BaCu2Sn2 (I4/mmm) by DFT-r2SCAN → formation energy -0.4 eV/atom
AgGa2S3I (No. 8) by r2SCAN+rVV10 → formation energy -0.6 eV/atom
Ca2BiBr (No. 166) by r2SCAN+rVV10 → formation energy -1.5 eV/atom
LuInSe2 (R-3m) by r2SCAN+rVV10 → formation energy -1.4 eV/atom
CuIn2Te3I (No. 8) by r2SCAN+rVV10 → formation energy -0.4 eV/atom
vacancy-ordered double perovskite Cs2HfBr6 by r2SCAN+rVV10 → formation energy -1.9 eV/atom [observed: formation enthalpy = -1793 kJ/mol (298 K)]